Computed values

[rMS-RPBEl] Ni6Sc2B (space group Fm-3m), +2.4% uniaxial strain along [110], other dimensions held: DOS near E_F (about ±0.2 eV) = 0.653 states/eV per atom
[MS-PBEl] IrCo2TiSi5 (space group P3m1), -0.5% biaxial strain in the (0001) plane: DOS near E_F (about ±0.2 eV) = 0.498 states/eV per atom, E_strained − E_unstrained = 0.655 meV atom⁻¹, average in-plane stress (tensile positive) = -1.265 GPa
[PBEsol] Ga2CuFe (space group P4/mmm): M_orb for the most magnetic atomic species = 0.072 Bohr magnetons
[r2SCAN] GdFeO3-type SRO, +3.38% shear strain between [010] and [100] (remark: doubtful: the average over energy may be far from the value at the Fermi level itself, and can even change the other way): DOS near E_F (about ±0.4 eV) = 0.819 states/eV per atom
[B1WC] Cd2Zn2SSe2Te (space group Amm2): calculated energy gap = 1.3 eV
[HSE06] PdTiGe (space group P-6m2): formation enthalpy = -0.7 eV atom⁻¹
[PET-OMat-S (machine-learned potential)] Ti3PbO7 (space group P21/m), -3% uniaxial strain along [010]: E_strained − E_unstrained = 7.147 meV atom⁻¹, longitudinal stress in uniaxial tension (+) or compression (−) = -5.895 GPa
[optB88-vdW] C4H4I2ZnN2 (space group Imma) (remark: doubtful: it includes the strain energy of another functional's geometry): formation enthalpy = -0.2 eV atom⁻¹
[HSE06] TlK2CsCl4 (space group P2/m), +0.5% biaxial strain in the (010) plane: absorption edge at α = 10 μm⁻¹ = 5.320 eV, optical reflectivity at a wavelength of 589 nm = 6.768 %, refractive index at 589 nm = 1.703, extinction coefficient at 589 nm = 0.000, refractive index at 193 nm = 2.025, extinction coefficient at 193 nm = 0.870
[PBEsol+SOC] gadolinium cuprate (space group I4/mmm): DOS near E_F (about ±0.2 eV) = 0.113 states/eV per atom, largest local spin magnetic moment μ_spin = 6.731 Bohr magnetons, magnitude of the largest atomic orbital magnetic moment = 0.018 Bohr magnetons
[PBE0] La2NiCdO6 (space group R-3), R-3 order with 57% unlike pairs: calculated energy gap = 3.1 eV
[r2SCAN] Fe2ZrGe (space group Fm-3m): calculated energy gap = 0.5 eV
[PBEsol] TiGa4O8 (space group C2/m), at 2 GPa: calculated direct band gap = 2.583 eV
[r2SCAN] Ge3Si4C3 (space group R3m), at 6 GPa: DOS near E_F (about ±0.2 eV) = 0.143 states/eV per atom
[r²SCAN-L] SnNbS2Se2 (space group C2/m): DOS near E_F (about ±0.2 eV) = 0.441 states/eV per atom
[r2SCAN] Mo2Re2TaTi (space group Imm2), at 5 GPa: mean atomic volume = 16 A^3/atom